Simulation summary

Within PBE+D4, InAg₃Se₂ [Pmmm] (remark: doubtful: it includes the strain energy of another functional's geometry) is found to have an E_f of 0.25 eV/atom.
Cr₃Re₇ [P3m1] was studied in MACE-MPA-0 (machine-learned potential), where its E_f equals 0.14 eV/atom.
Within PBE+D3, indium(II) telluride [R3m] is found to have an E_f of -0.36 eV/atom. As measured, InTe (I4/mcm) has a formation enthalpy of -17.2 kcal/mol (298 K).
In₆P₃As₂Sb [P3m1] was studied in PW91, where its E_f equals -0.21 eV/atom.
PtAs₂O₆ [P3̄1m] was studied in GGA-PBEsol, where its E_f equals -0.90 eV/atom.
TaCu₂ [Fd3̄m] was studied in r²SCAN (remark: doubtful: it includes the strain energy of another functional's geometry), where its E_f equals 0.16 eV/atom.
ordered Ge₀.₇₅Si₀.₂₅S₂ [R3̄m] was studied in PET-OMAD-S (machine-learned potential), where its E_f equals -0.38 eV/atom.
Within r²SCAN+D4, ordered In₀.₂₅Ga₀.₇₅Te [P3m1] is found to have an E_f of -0.41 eV/atom.
Within rev-vdW-DF2, WSbF [P6̄m2] is found to have an E_f of -0.14 eV/atom.
Within GGA-PBE, Er₄MnS₇ [Cm] is found to have an E_f of -2.08 eV/atom.
Within GGA-PBEsol, In₄P₂AsSb [R3m] is found to have an E_f of -0.13 eV/atom.
Al₅InN₆ [P4/mmm] was studied in r²SCAN, where its E_f equals -1.11 eV/atom.
Li2MnCu2O4 [Cmcm] was studied in PBE+U, where its E_f equals -1.50 eV/atom.
ZrSn₂ [Fddd] was studied in rSCAN (remark: doubtful: it includes the strain energy of another functional's geometry), where its E_f equals -0.43 eV/atom.
ordered PbSn₀.₅Ge₀.₅ [P4̄m2] was studied in LAK, where its E_f equals 0.15 eV/atom.
Within r²SCAN+SOC, Zr₂Ga₆C [Fm3̄m] (remark: doubtful: it includes the strain energy of another functional's geometry) is found to have an E_f of 0.11 eV/atom.